With HSE06 hybrid DFT, we obtain for Cs1 Ge1 I1 O6 (P312) a ΔHf of -1.02 eV atom⁻¹.
With HSE06 hybrid DFT, we obtain for In1 Lu1 O3 (P6₃cm) a ΔHf of -2.63 eV atom⁻¹.
With r2SCAN meta-GGA, we obtain for B1 N3 Zr4 (Pm3̄m) a ΔHf of -1.67 eV atom⁻¹.
With r2SCAN meta-GGA, we obtain for O1 Sc4 Y1 (Cmcm) a ΔHf of -0.94 eV atom⁻¹.
With r2SCAN+rVV10, we obtain for Cu1 H4 O4 P2 (P2₁/c) a ΔHf of -1.05 eV atom⁻¹.
With r2SCAN+rVV10, we obtain for CuHg2AlTe4 (Pmn21) a ΔHf of -0.27 eV atom⁻¹.
Calculations on Hf1 N6 Ta3 (P2₁/m) with r2SCAN meta-GGA yield a ΔHf of -1.37 eV atom⁻¹.
Calculations on MgZn15Ta8N24 (P1) with r2SCANh yield a ΔHf of -0.74 eV atom⁻¹.
Calculations on Hf1 Ru2 Sc1 (Fm3̄m) with r2SCAN+rVV10 yield a ΔHf of -0.76 eV atom⁻¹.
Calculations on C1 Mg1 N2 (I4̄2d) with r2SCAN meta-GGA yield a ΔHf of -0.67 eV atom⁻¹. Experimentally, C1 Mg1 N2 (R-3m) has a formation enthalpy of -60.3 kcal/mol (298 K).
With r2SCAN meta-GGA, we obtain for Al3 Ti2 Zr3 (P6₃/mcm) a ΔHf of -0.41 eV atom⁻¹.
With r2SCAN meta-GGA, we obtain for Dy4 O14 Sn1 Ti3 (R3̄m) a ΔHf of -3.46 eV atom⁻¹.
With r2SCAN+rVV10, we obtain for Co4 Ga11 Zn1 (P2/m) a ΔHf of -0.20 eV atom⁻¹.
With r2SCAN+D4, we obtain for Se3 Zr1 (P2₁/m) a ΔHf of -1.24 eV atom⁻¹.
With r2SCAN meta-GGA, we obtain for Ag1 Al4 Cu15 (P4/mmm) a ΔHf of -0.13 eV atom⁻¹.
Calculations on ScIn3S6 (R-3) (no spin) with r2SCAN+rVV10 yield a ΔHf of -1.12 eV atom⁻¹.